KGd(CO3)2 [C2/c] (gap: HSE06, wavelength: 589, thickness: 500) was studied in r2SCAN+rVV10, where its calculated EP at the smallest direct gap equals 0.02 eV. Within DFT (r2SCAN), Mg₃NF₃ [Pm3̄m] (gap: HSE06, wavelength: 589, thickness: 500) is found to have a calculated EP at the smallest direct gap of 5.50 eV. Within DFT (r2SCAN), BaZn₂O₃ [Immm] (gap: HSE06, wavelength: 589, thickness: 500) is found to have a calculated EP at the smallest direct gap of 1.81 eV. BaCuSeF [P4/nmm] (gap: HSE06, wavelength: 589, thickness: 500) was studied in DFT (r2SCAN), where its calculated EP at the smallest direct gap equals 0.00 eV. Within DFT (r2SCAN), MgInGaO₄ [R3m] (gap: HSE06, wavelength: 589, thickness: 500) is found to have a calculated EP at the smallest direct gap of 2.81 eV. Within DFT (r2SCAN), Tl₃LaO₆ [P2₁/m] (gap: HSE06, wavelength: 589, thickness: 500) is found to have a calculated EP at the smallest direct gap of 1.23 eV. Within DFT (r2SCAN), Al₄Ge₂O₈(OH)F₃ [Pc] (gap: HSE06, wavelength: 589, thickness: 500) is found to have a calculated EP at the smallest direct gap of 0.44 eV. Within DFT (r2SCAN), ilmenite LiNbO₃ (gap: HSE06, wavelength: 589, thickness: 500) is found to have a calculated EP at the smallest direct gap of 0.12 eV. Within DFT (r2SCAN), ZrCuSiAs-type LaZnAsO (gap: HSE06, wavelength: 589, thickness: 500) is found to have a calculated EP at the smallest direct gap of 0.00 eV. Within r2SCAN+U, Li₂CoSiO₄ [Pmn2₁] (gap: HSE06, wavelength: 589, thickness: 500) is found to have a calculated EP at the smallest direct gap of 0.01 eV. KBiO₂ [C2/c] (gap: HSE06, wavelength: 589, thickness: 500) was studied in DFT (r2SCAN), where its calculated EP at the smallest direct gap equals 0.00 eV. MnGa₂S₄ [I4̄] (gap: HSE06, wavelength: 589, thickness: 500) was studied in DFT (r2SCAN), where its calculated EP at the smallest direct gap equals 0.81 eV. Sc₄Ti₃O₁₂ [P1̄] (gap: HSE06, wavelength: 589, thickness: 500) was studied in DFT (r2SCAN), where its calculated EP at the smallest direct gap equals 0.02 eV. normal spinel CoGa₂O₄ (gap: HSE06, wavelength: 589, thickness: 500) was studied in DFT (r2SCAN), where its calculated EP at the smallest direct gap equals 0.00 eV. Within DFT (r2SCAN), Mn₃Ge₅Br₁₆ [Cm] (gap: HSE06, wavelength: 589, thickness: 500) is found to have a calculated EP at the smallest direct gap of 0.13 eV.